DFT results

* Sn₂RhRuBa₂ (P4̄m2, no. 115), on the lattice of Ba2RuRhGe2: PBEsol average distance from each atom to its closest neighbor 2.823 Å, mean distance between the tin site and the 4 closest atoms 2.588 Å
* SnAuNi₂ (Cmcm, no. 63): r²SCAN-L (remark: doubtful: it includes the strain energy of another functional's geometry) ΔE_f 0.0 eV/atom
* ordered ZnS₀.₅Se₀.₅ (I4̄2d, no. 122): PET-OMat-S (machine-learned potential) ΔE_f -0.8 eV/atom
* ordered CuIn₀.₅Ga₀.₅S₂ (I4̄, no. 82): DSH theoretical bandgap energy 2.3 eV
* InRh₂Ti (Fm3̄m, no. 225): LDA mean atomic volume 15 Å^3/atom
* Ba₄GeS₅ (I4, no. 79): PET-MAD-S 1.6 (machine-learned potential) (remark: without LO-TO splitting) maximum zone-center phonon frequency (no LO-TO splitting) 269 cm-1
* Ag₃SbO₄ (R3c, no. 161): LDA (remark: doubtful) near-Fermi-level density of states (DOS, window half-width ≈ 0.4 eV) 0.377 states/eV per atom
* Sc₃As₂S (Immm, no. 71), at 20 GPa: HISS lowest q = 0 optical phonon frequency ν_opt (minus sign if imaginary) 121.9 cm-1
* NbAlSr₂O₆ (I4/m, no. 87), -2.4% uniaxial strain along [110]: r2SCAN (remark: doubtful; without LO-TO splitting) maximum zone-center phonon frequency (no LO-TO splitting) 871 cm-1
* TaCsO₃ (Cmmm, no. 65): PBEsol (remark: without LO-TO splitting) maximum zone-center phonon frequency (no LO-TO splitting) 697 cm-1
* ordered Zn₀.₂Cd₀.₈S₀.₄Se₀.₆ (R3m, no. 160), +1% biaxial strain in the (0001) plane: PET-OMAD-S (machine-learned potential) mean atomic volume 26 Å^3/atom
* NaSbW₂O₈ (I4̄, no. 82): PBEsol directionally averaged hole effective mass (harmonic mean) 1.208 mₑ
* RbAsS2 (Cc), -1% biaxial strain in the (010) plane: PBEsol elastic strain energy 0.753 meV atom⁻¹, average in-plane stress (tensile positive) -0.395 GPa
* BaAuSn (P63/mmc): r²SCAN+SOC ΔE_f -0.8 eV/atom
* Al₂Fe₃Mn (Cmmm, no. 65): PBEsol total magnetic moment per atom 0.3 μB per atom
* ordered Mo₂.₅W₀.₅Pt (C2/m, no. 12): HSEsol theoretical bandgap energy 0.0 eV
* ordered BiOCl₀.₅I₀.₅ (P4mm, no. 99): r2SCAN (remark: without LO-TO splitting) maximum zone-center phonon frequency (no LO-TO splitting) 471 cm-1
* SnGe3Se8 (P-4): MVS average electron effective mass 0.58 mₑ
* ordered Li₀.₅Na₀.₅AlS₂ (I4̄, no. 82): vdW-DF-cx (remark: doubtful: it relaxed to a cell whose proportions differ from the given one's by over 8%) ΔE_f -1.4 eV/atom
* MgMn2Se2Te (Imm2): HSE06 (remark: not the ground state) mean atomic volume 28 Å^3/atom
* Sn₂HfGeO₈ (Cmm2, no. 35): MACE-MPA-0 (machine-learned potential) mean atomic volume 12 Å^3/atom
* MgPb₃Se₂Te₂ (R3m, no. 160), -1% biaxial strain in the (10-10) plane: HSE06 theoretical bandgap energy 0.9 eV
* YMnSi (P4/nmm): optB88-vdW ΔE_f -0.6 eV/atom
* Sc₄CB (P2/m, no. 10): r2SCAN near-Fermi-level density of states (DOS, window half-width ≈ 0.2 eV) 0.894 states/eV per atom, free-carrier plasma energy averaged over all directions 2.643 eV, (ρλ)_avg over directions 17.33 10⁻¹⁶ Ω m²